Simulation summary

compound; system; functional; remark; result
H-covered AlN(0001)-2×2 with N adatoms; neutral As atom on N's site, simulation cell of area 1.00 nm²; r²SCAN+rVV10; includes a rearrangement of the surface; "change in the cell's outward dipole (with As in an adatom's place, from the slab with As in the sixth atomic layer) -0.29 e Å; change in the cell's outward dipole (with As in the second atomic layer, from the slab with As in the sixth atomic layer) -0.12 e Å; change in the cell's outward dipole (with As in the fourth atomic layer, from the slab with As in the sixth atomic layer) -0.01 e Å"
F/Si(100)-(2×1) with F-Si-Si-F dimers; etch step CF3(g) → CF3 (on the site's neighbour Si), with none of the surface's bonds parted (the first reaction of CF3• near the Si-Si back bond of (*Si)2(*SiF)SiF), in-plane cell area of 1.18 nm²; r²SCAN+rVV10; -; "change in the cell's outward dipole (at the transition state, from the surface before the step) 0.04 e Å; Hirshfeld charge of the reacting Si atom (at the transition state) -0.03 e; Hirshfeld charge of the reacting C atom (at the transition state) 0.24 e; change in the cell's outward dipole (with the products adsorbed, from the surface before the step) -0.14 e Å"
hydroxylated HfO2(-111) of the monoclinic phase, with 2.3 terminal and 2.3 bridging OH groups per nm²; "reaction O-H* + Ge2H6 → O-GeH3* + GeH4 (first ligand exchange; GeH3 = germyl), simulation cell of area 1.31 nm²"; r²SCAN+rVV10; -; change in the cell's outward dipole (after the step, with any gaseous product gone, from the surface before the step) 0.10 e Å
slab of GaN(10-10) with one NH2 adsorbed at each top-layer Ga site and one H at each top-layer N site; etch step *Ga + *NH + HF(g) + HF(g) → *Ga-F + *NH-H + HF(g) (HF splitting its H-F bond over Ga and NH, with a second HF as the proton's relay), in-plane cell area of 0.99 nm²; r²SCAN+rVV10; "other bonds change too; the saddle covers only a later part of the step; the saddle may be that of another motion"; change in the cell's outward dipole (at the transition state, from the surface before the step) -0.52 e Å
F/Ge(100)-(2×1) with F-Ge-Ge-F dimers; etch step (*Ge)2(*GeF)GeF + Cl2(g) → (*Ge)2GeClF + *GeClF (Cl2 breaking the Ge-Ge dimer bond), in-plane cell area of 1.28 nm²; r²SCAN+rVV10; -; change in the cell's outward dipole (with the products adsorbed, from the surface before the step) 0.23 e Å
slab of Si0.5Ge0.5(100) with OH and H bonded to the Si and Ge atoms of each dimer, respectively, on alternating sides of the row; etch step (*GeH)(*Si)2Si(OH) + H2O(g) + H2O(g) → (*GeH)(*Si)Si(OH)2 + *SiH + H2O(g) (H2O breaking the Si-Si back bond, with a second H2O as the proton's relay), initial d(Si–O) = 1.66 Å, d(Si–Si) = 2.35 and 2.36 Å, d(Si–Ge) = 2.47 Å at the reacting Si, 2.36 Å bond cleaved, 1.22 nm² supercell; r²SCAN+rVV10; one random arrangement of the alloy; "change in the cell's outward dipole (at the transition state, from the surface before the step) 0.28 e Å; change in the cell's outward dipole (after the step, with any gaseous product gone, from the surface before the step) -0.01 e Å"